formula; functional; remark; result
Nb0.32Ba0.09Te0.59O2.07 glass; r²SCAN+rVV10; "a learned potential made the glass; this method failed its lab check; its conductivities tend to be low"; "Allen-Feldman thermal conductivity at 100 K 0.297 W/mK; Allen-Feldman thermal conductivity at 150 K 0.390 W/mK; Allen-Feldman thermal conductivity at 200 K 0.455 W/mK; Allen-Feldman thermal conductivity at 250 K 0.503 W/mK; Allen-Feldman thermal conductivity at 400 K 0.581 W/mK; Allen-Feldman thermal conductivity at 500 K 0.607 W/mK"
amorphous Sn55Ga29Al16 oxide; r²SCAN+rVV10; "a learned potential made the glass; this method failed its lab check; its conductivities tend to be low"; Allen-Feldman thermal conductivity at 600 K 0.966 W/mK
Si0.78La0.22OxNy glass (N/(N+O) = 0.16); r²SCAN+rVV10; "a learned potential made the glass; this method failed its lab check; its conductivities tend to be low"; "Allen-Feldman thermal conductivity at 100 K 0.358 W/mK; Allen-Feldman thermal conductivity at 150 K 0.499 W/mK; Allen-Feldman thermal conductivity at 200 K 0.600 W/mK; Allen-Feldman thermal conductivity at 250 K 0.675 W/mK; Allen-Feldman thermal conductivity at 400 K 0.811 W/mK; Allen-Feldman thermal conductivity at 500 K 0.860 W/mK"
Ge30P10Se17Te43 glass; r²SCAN+rVV10; "a learned potential made the glass; this method failed its lab check; its conductivities tend to be low"; Allen-Feldman thermal conductivity at 600 K 0.138 W/mK
In0.8Hf0.2O1.6 glass; r²SCAN+rVV10; "a learned potential made the glass; this method failed its lab check; its conductivities tend to be low"; "Allen-Feldman thermal conductivity at 100 K 0.432 W/mK; Allen-Feldman thermal conductivity at 150 K 0.571 W/mK; Allen-Feldman thermal conductivity at 200 K 0.670 W/mK; Allen-Feldman thermal conductivity at 250 K 0.737 W/mK; Allen-Feldman thermal conductivity at 400 K 0.840 W/mK; Allen-Feldman thermal conductivity at 500 K 0.870 W/mK"
amorphous Ge24Se65Te11; r²SCAN+rVV10; "a learned potential made the glass; this method failed its lab check; its conductivities tend to be low"; Allen-Feldman thermal conductivity at 600 K 0.129 W/mK
C–H glass (58 at.% C and 42 at.% H, 1.944 g/cm3); r²SCAN+rVV10; "a learned potential made the glass; the glass is under strong stress; this method failed its lab check; its conductivities tend to be low"; Allen-Feldman thermal conductivity at 600 K 1.58 W/mK
amorphous Ti67Si21Hf12 oxide; r²SCAN+rVV10; "a learned potential made the glass; this method failed its lab check; its conductivities tend to be low"; Allen-Feldman thermal conductivity at 600 K 1.18 W/mK
Ta0.75Ba0.13Ge0.12O2.245 glass; r²SCAN+rVV10; "a learned potential made the glass; this method failed its lab check; its conductivities tend to be low"; "Allen-Feldman thermal conductivity at 100 K 0.327 W/mK; Allen-Feldman thermal conductivity at 150 K 0.430 W/mK; Allen-Feldman thermal conductivity at 200 K 0.504 W/mK; Allen-Feldman thermal conductivity at 250 K 0.558 W/mK; Allen-Feldman thermal conductivity at 400 K 0.651 W/mK; Allen-Feldman thermal conductivity at 500 K 0.682 W/mK"
S0.5Ge0.3Te0.2 glass; r²SCAN+rVV10; "a learned potential made the glass; this method failed its lab check; its conductivities tend to be low"; Allen-Feldman thermal conductivity at 600 K 0.173 W/mK
Nb0.11Te0.89O2.055 glass; r²SCAN+rVV10; "a learned potential made the glass; this method failed its lab check; its conductivities tend to be low"; Allen-Feldman thermal conductivity at 600 K 0.610 W/mK
Ge33Se27Te40 glass; r²SCAN+rVV10; "a learned potential made the glass; this method failed its lab check; its conductivities tend to be low"; "Allen-Feldman thermal conductivity at 100 K 0.123 W/mK; Allen-Feldman thermal conductivity at 150 K 0.128 W/mK; Allen-Feldman thermal conductivity at 200 K 0.130 W/mK; Allen-Feldman thermal conductivity at 250 K 0.131 W/mK; Allen-Feldman thermal conductivity at 400 K 0.133 W/mK; Allen-Feldman thermal conductivity at 500 K 0.133 W/mK"
B15C85 glass (3.274 g/cm3); r²SCAN+rVV10; "a learned potential made the glass; the glass is under strong stress; this method failed its lab check; its conductivities tend to be low"; "Allen-Feldman thermal conductivity at 100 K 0.450 W/mK; Allen-Feldman thermal conductivity at 150 K 0.924 W/mK; Allen-Feldman thermal conductivity at 200 K 1.44 W/mK; Allen-Feldman thermal conductivity at 250 K 1.93 W/mK; Allen-Feldman thermal conductivity at 400 K 3.03 W/mK; Allen-Feldman thermal conductivity at 500 K 3.47 W/mK"
amorphous In61Zn24W15 oxide; r²SCAN+rVV10; "a learned potential made the glass; this method failed its lab check; its conductivities tend to be low"; Allen-Feldman thermal conductivity at 600 K 0.824 W/mK
amorphous As39Se48Te13; r²SCAN+rVV10; "a learned potential made the glass; this method failed its lab check; its conductivities tend to be low"; "Allen-Feldman thermal conductivity at 100 K 0.129 W/mK; Allen-Feldman thermal conductivity at 150 K 0.136 W/mK; Allen-Feldman thermal conductivity at 200 K 0.139 W/mK; Allen-Feldman thermal conductivity at 250 K 0.141 W/mK; Allen-Feldman thermal conductivity at 400 K 0.143 W/mK; Allen-Feldman thermal conductivity at 500 K 0.143 W/mK"
N17O5Si78 glass (2.291 g/cm3); r²SCAN+rVV10; "a learned potential made the glass; this method failed its lab check; its conductivities tend to be low"; Allen-Feldman thermal conductivity at 600 K 0.801 W/mK
Al0.64Zn0.36O1.32 glass; r²SCAN+rVV10; "a learned potential made the glass; this method failed its lab check; its conductivities tend to be low"; "Allen-Feldman thermal conductivity at 100 K 0.456 W/mK; Allen-Feldman thermal conductivity at 150 K 0.663 W/mK; Allen-Feldman thermal conductivity at 200 K 0.815 W/mK; Allen-Feldman thermal conductivity at 250 K 0.925 W/mK; Allen-Feldman thermal conductivity at 400 K 1.11 W/mK; Allen-Feldman thermal conductivity at 500 K 1.17 W/mK"
an amorphous solid of 62.5% Si3N4, 37.5% AlN by moles; r²SCAN+rVV10; "a learned potential made the glass; this method failed its lab check; its conductivities tend to be low"; Allen-Feldman thermal conductivity at 600 K 1.90 W/mK
Si0.78B0.22OxNy glass (N/(N+O) = 0.7); r²SCAN+rVV10; "a learned potential made the glass; this method failed its lab check; its conductivities tend to be low"; "Allen-Feldman thermal conductivity at 100 K 0.451 W/mK; Allen-Feldman thermal conductivity at 150 K 0.721 W/mK; Allen-Feldman thermal conductivity at 200 K 0.932 W/mK; Allen-Feldman thermal conductivity at 250 K 1.09 W/mK; Allen-Feldman thermal conductivity at 400 K 1.39 W/mK; Allen-Feldman thermal conductivity at 500 K 1.49 W/mK"
amorphous Ge32As20Se28Te20; r²SCAN+rVV10; "a learned potential made the glass; this method failed its lab check; its conductivities tend to be low"; Allen-Feldman thermal conductivity at 600 K 0.153 W/mK
Si0.95B0.05OxNy glass (N/(N+O) = 0.95); r²SCAN+rVV10; "a learned potential made the glass; this method failed its lab check; its conductivities tend to be low"; "Allen-Feldman thermal conductivity at 100 K 0.506 W/mK; Allen-Feldman thermal conductivity at 150 K 0.839 W/mK; Allen-Feldman thermal conductivity at 200 K 1.10 W/mK; Allen-Feldman thermal conductivity at 250 K 1.30 W/mK; Allen-Feldman thermal conductivity at 400 K 1.65 W/mK; Allen-Feldman thermal conductivity at 500 K 1.77 W/mK"
Si0.62P0.3Y0.08O2.11 glass; r²SCAN+rVV10; "a learned potential made the glass; this method failed its lab check; its conductivities tend to be low"; Allen-Feldman thermal conductivity at 600 K 0.904 W/mK
Si0.37B0.34P0.29O1.975 glass; r²SCAN+rVV10; "a learned potential made the glass; this method failed its lab check; its conductivities tend to be low"; Allen-Feldman thermal conductivity at 600 K 0.920 W/mK
In0.59Al0.33Si0.08O1.54 glass; r²SCAN+rVV10; "a learned potential made the glass; this method failed its lab check; its conductivities tend to be low"; Allen-Feldman thermal conductivity at 600 K 0.887 W/mK
amorphous C74H26 at 2.023 g/cm³; r²SCAN+rVV10; "a learned potential made the glass; this method failed its lab check; its conductivities tend to be low"; "Allen-Feldman thermal conductivity at 100 K 0.379 W/mK; Allen-Feldman thermal conductivity at 150 K 0.643 W/mK; Allen-Feldman thermal conductivity at 200 K 0.891 W/mK; Allen-Feldman thermal conductivity at 250 K 1.11 W/mK; Allen-Feldman thermal conductivity at 400 K 1.58 W/mK; Allen-Feldman thermal conductivity at 500 K 1.77 W/mK"
amorphous Al91Zr9 oxynitride with 41% N; r²SCAN+rVV10; "a learned potential made the glass; this method failed its lab check; its conductivities tend to be low"; "Allen-Feldman thermal conductivity at 100 K 0.527 W/mK; Allen-Feldman thermal conductivity at 150 K 0.848 W/mK; Allen-Feldman thermal conductivity at 200 K 1.09 W/mK; Allen-Feldman thermal conductivity at 250 K 1.27 W/mK; Allen-Feldman thermal conductivity at 400 K 1.58 W/mK; Allen-Feldman thermal conductivity at 500 K 1.67 W/mK"
amorphous Ge26Te39Se35; r²SCAN+rVV10; "a learned potential made the glass; this method failed its lab check; its conductivities tend to be low"; "Allen-Feldman thermal conductivity at 100 K 0.120 W/mK; Allen-Feldman thermal conductivity at 150 K 0.125 W/mK; Allen-Feldman thermal conductivity at 200 K 0.127 W/mK; Allen-Feldman thermal conductivity at 250 K 0.128 W/mK; Allen-Feldman thermal conductivity at 400 K 0.129 W/mK; Allen-Feldman thermal conductivity at 500 K 0.130 W/mK"
Al0.7Si0.3OxNy glass (N/(N+O) = 0.39); r²SCAN+rVV10; "a learned potential made the glass; this method failed its lab check; its conductivities tend to be low"; "Allen-Feldman thermal conductivity at 100 K 0.528 W/mK; Allen-Feldman thermal conductivity at 150 K 0.847 W/mK; Allen-Feldman thermal conductivity at 200 K 1.09 W/mK; Allen-Feldman thermal conductivity at 250 K 1.27 W/mK; Allen-Feldman thermal conductivity at 400 K 1.58 W/mK; Allen-Feldman thermal conductivity at 500 K 1.69 W/mK"
Sn0.52Ga0.24Zn0.24O1.64 glass; r²SCAN+rVV10; "a learned potential made the glass; this method failed its lab check; its conductivities tend to be low"; "Allen-Feldman thermal conductivity at 100 K 0.445 W/mK; Allen-Feldman thermal conductivity at 150 K 0.594 W/mK; Allen-Feldman thermal conductivity at 200 K 0.696 W/mK; Allen-Feldman thermal conductivity at 250 K 0.766 W/mK; Allen-Feldman thermal conductivity at 400 K 0.876 W/mK; Allen-Feldman thermal conductivity at 500 K 0.909 W/mK"
amorphous Si21In11Te68; r²SCAN+rVV10; "a learned potential made the glass; this method failed its lab check; its conductivities tend to be low"; Allen-Feldman thermal conductivity at 600 K 0.113 W/mK
As31Se19Te50 glass; r²SCAN+rVV10; "a learned potential made the glass; this method failed its lab check; its conductivities tend to be low"; Allen-Feldman thermal conductivity at 600 K 0.133 W/mK
Ag19Ge20Te61 glass; r²SCAN+rVV10; "a learned potential made the glass; this method failed its lab check; its conductivities tend to be low"; "Allen-Feldman thermal conductivity at 100 K 0.152 W/mK; Allen-Feldman thermal conductivity at 150 K 0.158 W/mK; Allen-Feldman thermal conductivity at 200 K 0.160 W/mK; Allen-Feldman thermal conductivity at 250 K 0.161 W/mK; Allen-Feldman thermal conductivity at 400 K 0.163 W/mK; Allen-Feldman thermal conductivity at 500 K 0.163 W/mK"